DFT results

Hf3MoW2N6 (space group P3) was studied in PBEsol, where its N(E) within ~0.4 eV of EF equals 0.177 states/eV per atom.
Within HSE06@PBE, Ga2AlPAs2 (space group I-4m2) is found to have a computed VBM–CBM gap of 2.10 eV.